TS(Co(CO)3 + NH3 → CoH(NH2)(CO)3, gas-phase oxidative addition), on the doublet potential energy surface
functional: ωB97X-D3(BJ)
N-H distance (breaking bond): 1.55 Å
N-H Mayer bond order (breaking bond): 0.33
Co-N distance (forming bond): 1.91 Å
Co-N Mayer bond order (forming bond): 0.70
Co-H distance (forming bond): 1.46 Å
Co-H Mayer bond order (forming bond): 0.57

the reaction H2* → 2 H* on Ir(111) precovered with 6.8 I per nm², 1.03 nm² cell
functional: RPBE//rev-vdW-DF2
remark: an adsorbed state may be short-lived; getting through the layer probably has a higher barrier; no saddle was found on the path
energy of the proposed path's top above the adsorbed reactant: 0.45 eV

bare TiN(100), O atom (bonded to C) of intact adsorbed CO, coverage 0.86 per nm²
functional: r2SCAN ΔSCF on r2SCAN+rVV10 geometries
remark: its lab check passed, but had no case like this
core-level O 1s binding energy (from the Fermi level, calibrated to one measured line): 533.08 eV

HexSH adsorbed on Si(100)-(2×1), with one OH and one H on each dimer, and every OH on the same side of the row, coverage 0.85 per nm², intact
functional: r2SCAN+rVV10
deformation energy of the surface: 0.07 eV
deformation energy of the adsorbate: 0.03 eV
interaction energy of the deformed adsorbate and surface: -0.82 eV
nonlocal dispersion term of the adsorption energy: -0.37 eV

[Cr(C2H7NO)(H2O)5]³⁺ complex in water, octahedral, quartet, ligand bound by 1 alcohol O, protonated at amine N; ligand, in any protonation state: ethanolamine
functional: ωB97M-V/SMD//B3LYP-D4 with no outer waters
intrinsic atomic orbital charge on Cr: 1.56 e
intrinsic atomic orbital charge on the ethanolamine ligand: 0.48 e
mean intrinsic atomic orbital charge per water ligand: 0.19 e
intrinsic atomic orbital charge on the most positive H: 0.449 e
spin population on Cr: 2.89

a single Pt adatom on Pt(100)
functional: r2SCAN+rVV10
remark: this method missed its lab check on barriers
hopping diffusion barrier in the easiest direction: 1.111 eV
barrier for exchange with a surface atom: 0.408 eV

a free-standing (111) film of 5 cation layers cut from polar orthorhombic (Pca21) HfO2, polar axis c, with 4 HF taken up on each face per 45 Å² cell
functional: r2SCAN+rVV10
remark: not checked against measurements
mean bond length of F bound to 1 cation (at the polarization's negative face): 1.96 Å
mean Bader charge of F bound to 1 cation (at the polarization's negative face): -0.73 e
mean bond length of F bound to 2 cations (at the polarization's negative face): 2.11 Å
mean Bader charge of F bound to 2 cations (at the polarization's negative face): -0.75 e
mean bond length of O bound to 3 cations (at the polarization's negative face): 2.09 Å
mean Bader charge of O bound to 3 cations (at the polarization's negative face): -1.30 e

ordered Si0.5Ge0.5 (F-43m), Si knock-on, 22.6 eV PKA bonded to 4 Ge, 144-atom supercell, 0 K, recoil along [1 1 0.17], 28° from the direction to a bonded neighbor, impact parameter 0.5 Å relative to the Si atom 3.9 Å ahead, single trajectory
functional: r2SCAN molecular dynamics
time of the highest potential energy: 143.2 fs
distance of the struck atom from its site (at the highest potential energy): 4.78 Å
closest Ge-Ge approach in the cell: 2.15 Å
closest Ge-Si approach in the cell: 1.62 Å
closest Si-Si approach in the cell: 2.06 Å

Mn–Cu pair (neutral atoms, isolated), lowest state found, E(AB) − E(A) − E(B)
functional: scalar-relativistic LDA
remark: not checked against measurements
interaction energy (2 Å apart): -1.789 eV
interaction energy (2.2 Å apart): -2.123 eV

alpha-gallium nitride, complex of a hydrogen interstitial and a fluorine interstitial (H(i)–F(i)), charge +1, spin 1/2, about C1 symmetry, nucleus: Ga with 4 N at 1.90 to 1.94 Å, 1.9 Å from the atom with the most spin
functional: PBEsol on HSE06 geometries
remark: a lower, rearranged state exists; the isotropic part lacks core polarization
isotropic ⁶⁹Ga hyperfine coupling a: -69.0 MHz
axial ⁶⁹Ga hyperfine coupling b (A∥ = a + 2b): 3.65 MHz

antipolar Pbca ZrO2 (001) slab in vacuum (6 cation layers), indices for (a, b, c) = (10.1, 5.3, 5.1) Å, 5 H2O(ads) per 53 Å² on each side
functional: r2SCAN+rVV10
remark: not checked against measurements; some molecules are loosely bound and turn easily; sensitive to the arrangement of H
mean bond length of OH bound to 2 cations (at the face with the lower vacuum level): 2.19 Å
mean Bader charge of OH bound to 2 cations (at the face with the lower vacuum level): -0.69 e
mean Bader charge of H2O bound to no cations (at the face with the lower vacuum level): -0.02 e
mean bond length of H2O bound to 1 cation (at the face with the lower vacuum level): 2.29 Å
mean Bader charge of H2O bound to 1 cation (at the face with the lower vacuum level): -0.01 e

a-SiO2 with OH coverage of 4.1 nm⁻², N atom (in C2H7NSi; bonded to 2 C and Si) of the adsorbed product of the step O-H* + O-SiH(NMe2)2* → (O)2SiH(NMe2)* + HNMe2 (earlier: SiH(NMe2)3 binds at O-H and loses NMe2 as HNMe2), coverage = 0.69/nm2
functional: HSE06 ΔSCF on r2SCAN+rVV10 geometries
remark: its lab check passed, but had no case like this; one small patch, and a learned potential made the glass; the surface is metastable, as it has a lower form; the product may have lower forms
core-level N 1s binding energy (from the vacuum level of the adsorbate-free surface, calibrated to one measured line): 404.40 eV

the reaction MoOCl3* → MoOCl2* + Cl* on Mo/Si-terminated tetragonal MoSi2(110)
functional: harmonic transition-state theory on rev-vdW-DF2
remark: this method missed its lab check on barriers
log10 of the forward rate constant in s⁻¹ (200 °C): 9.0
log10 of the forward rate constant in s⁻¹ (300 °C): 9.7
log10 of the forward rate constant in s⁻¹ (400 °C): 10.2
log10 of the backward rate constant in s⁻¹ (300 °C, per site at unit coverages): 10.6
log10 of the reaction probability per collision from the gas (300 °C): 0.0

180° wall between polar domains on the (31-40) plane of wurtzite BN, kinked IDB*, kink spacing 3½ cells, migrating by kink motion, -4% biaxial strain perpendicular to the polar axis
functional: HSE06 on r2SCAN+rVV10 geometries
remark: not checked against measurements; the path didn't fully converge
barrier for the whole wall to move one step: 540.0 mJ/m²

gaseous PbOCl2, name: dichlorooxolead
functional: binary-encounter-Bethe (BEB) theory on Hartree-Fock orbitals with an ωB97M-V threshold
remark: not checked against measurements; too low, as an outer core shell is left out
electron-impact ionization rate coefficient (Maxwellian electrons, kT = 2 eV): 1.8e-16 m³/s
electron-impact ionization rate coefficient (Maxwellian electrons, kT = 3 eV): 1.7e-15 m³/s
electron-impact ionization rate coefficient (Maxwellian electrons, kT = 5 eV): 1.3e-14 m³/s
electron-impact ionization rate coefficient (Maxwellian electrons, kT = 10 eV): 7.2e-14 m³/s

NiSi (Pnma), free-standing 0.8 nm diameter [010] nanowire, 14 atoms per repeat, as Ni7Si7, 300 K, current along the wire
functional: PBEsol on rescaled r2SCAN geometries
remark: not checked against measurements; partly reconstructed from the ideal cut; functionals differ widely on its moments; its moments gain little, and may vanish with more k-points
ballistic conductance: 4.29 G₀
ballistic conductance per cross-sectional area: 0.670 ×10¹⁵ S/m²
ratio to the bulk's ballistic conductance per area: 1.16
ratio to the bulk's conductivity (at the same constant relaxation time): 0.730

trinickel silicide (Ni3Si) (Pm-3m), coherent (111) twin boundary
functional: r2SCAN meta-GGA
remark: not checked against measurements
fault energy: 236 mJ/m²

InLa2Ge2 (P4/mbm), after r2SCAN structural relaxation
functional: HSE06 hybrid DFT
ballistic conductance per area (across the (001) plane): 0.411 ×10¹⁵ S/m²
ballistic conductance per area (across the (100) plane): 0.261 ×10¹⁵ S/m²
ballistic conductance per area (across the (110) plane): 0.252 ×10¹⁵ S/m²
ballistic conductance per area (across the (101) plane): 0.391 ×10¹⁵ S/m²
ballistic conductance per area (across the (111) plane): 0.371 ×10¹⁵ S/m²

oxygen-deficient Lu-doped rutile TiO2 (2 Ti-site Lu and 1 O vacancy in 12 f.u.), lowest-energy configuration found, zero stress, space group Pm, axes of the ideal rutile cell with a ≤ b
functional: DFT (PBEsol)
remark: not checked against measurements; the rutile cell can't hold a distortion that may lower it; undoped rutile TiO2 comes out much too soft; includes local shifts around the defects
mean polar displacement of Ti along a: 0.042 Å
mean polar displacement of Ti along b: 0.042 Å
mean polar displacement of Ti along c: 0.021 Å

Mn at the Σ3 (111)[1-10] symmetric tilt grain boundary in fcc Cu, substituting for Cu on the boundary plane, one solute atom per 0.66 nm²
functional: r2SCAN meta-GGA
remark: this method missed its lab check
segregation energy from a substitutional site in bulk Cu (negative if bound): 0.03 eV

CoCl2(10-14), reaction Co(HCOO)* + Cl* + HCOOH(g) → Co(HCOO)2* + HCl(g) at a top Co atom (originally bonded to 5 Cl), 1.49 nm² cell
functional: rev-vdW-DF2//r2SCAN+rVV10
remark: not checked against measurements
reaction energy of the ligand's uptake: 0.45 eV

a 3-atom Ru cluster on Ti(0001), lowest flat-lying form
functional: DFT (PBEsol)
remark: includes a change of the slab's own moment; the program warned about an electronic state; the slab's magnetism may be an artefact
shortest Ru-Ru distance within the cluster: 2.93 Å
shortest distance to a surface Ti atom: 2.29 Å
net Hirshfeld spin moment on the cluster: 0.0 μB
adhesion energy against the free cluster frozen in this shape (positive if bound): 19.75 eV

bulk α-PbO2-type (Pbcn) TiO2
functional: r2SCAN+rVV10
remark: not checked against measurements
volume per cation: 30.44 Å³

hafnon (hafnium silicate), complex of a hydrogen interstitial and a hydrogen interstitial (H(i)–H(i)), charge -1, spin 1/2, about C2 symmetry, nucleus: O with 1 Si at 1.64 Å and 2 Hf at 2.12 to 2.31 Å, 1.98 Å from the atom with the most spin, mean of 2 alike
functional: DD-PBE0 on HSE06 geometries
remark: this charge is never the stable one
isotropic ¹⁷O hyperfine coupling a: -24.9 MHz
axial ¹⁷O hyperfine coupling b (A∥ = a + 2b): -8.61 MHz
net spin on the atom (in its Voronoi cell): 0.046 electrons

amorphous InGaZnO4 (cooled at 3 K/ps), O atom (bonded to 2 In, 1 Ga and 1 Zn; 2.70 Å from the defect) at an O vacancy holding two H (charge 0; as two H on metals; the missing O was bonded to 1 In, 1 Ga and 1 Zn; nearest metals Zn at 2.1 Å, In at 2.1 Å, Zn at 2.7 Å, Ga at 3.0 Å and Ga at 3.1 Å)
functional: r2SCAN meta-GGA
remark: not checked against measurements; a learned potential made the glass; with the core hole its sign may differ
initial-state O 1s binding-energy shift (relative to its element's mean in the defect-free film): -0.23 eV
initial-state O 1s binding-energy shift (relative to the same atom without the defect): -0.16 eV

GaY3C (Pm-3m), after r2SCAN structural relaxation
functional: HSE06 hybrid DFT
remark: its Fermi surface is small, so slight doping could change this greatly
mean Fermi velocity: 3.27 ×10⁵ m/s

gas-phase dissociative ionization e⁻ + AlMe2(vinyl) → AlMe2⁺ + C2H3 + 2 e⁻
functional: PBE0-D3(BJ)//ωB97X-D3(BJ)
remark: not checked against measurements
thermochemical threshold energy at 0 K: 9.94 eV

Hf in place of one Si atom 4.4 Å below the Co/Si-terminated CoSi(100) surface
functional: RPBE on rescaled rev-vdW-DF2 geometries
remark: the same calculation in rev-vdW-DF2 missed its lab check on pure metals; the clean slab may be magnetic
substitution energy (Hf taken from solid Hf, Si returned to solid Si): 1.09 eV

H2S on bare alpha-Al2O3(0001), molecular adsorbate, areal density 0.73 nm⁻²
functional: RPBE-D3//r2SCAN+rVV10
remark: not checked against measurements; at best metastable, as a reacted form is lower in r2SCAN+rVV10
adsorption energy (negative if bound): -0.93 eV

the gas-phase dissociative ionization e⁻ + MoSF → MoF + S⁺ + 2 e⁻
functional: PBE0-D3(BJ)//ωB97X-D3(BJ)
remark: not checked against measurements
thermochemical threshold energy at 0 K: 14.88 eV

gas-phase dissociative ionization e⁻ + BMe(PH3) → BMe⁺ + PH3 + 2 e⁻
functional: B2GP-PLYP-D3(BJ)//ωB97X-D3(BJ)
remark: not checked against measurements; a ground state's spin is unsure
thermochemical threshold energy at 0 K: 8.85 eV

cubic diamond (carbon), cerium substitutional (Ce(C))
functional: r2SCAN meta-GGA
unpaired electrons (charge +2): 0.0
unpaired electrons (charge +1): 1
unpaired electrons (charge 0): 0.0
unpaired electrons (charge -1): 1
local moment on the Ce atom (charge +1, in its PAW sphere): 0.33 μB
local moment on the Ce atom (charge -1, in its PAW sphere): 0.59 μB